DFT results

Compound & Case & Theory & Remark & Binding energy E_b of the chlorine 2p3/2 level with respect to the vacuum level of the surface without adsorbates (calibrated to one measured line) [eV] \\
\hline
clean (0001)-oriented α-Al₂O₃ surface & Cl atom (bonded to Al of the surface; one of 2 alike) of reacted WOCl4 (split into Cl2OW (on Al and O) and 2 × Cl (on Al)), at a coverage of 0.73/nm² & PBEsol ΔSCF on r2SCAN+rVV10 geometries & its lab check passed, but had no case like this; other products may be lower & 203.04 \\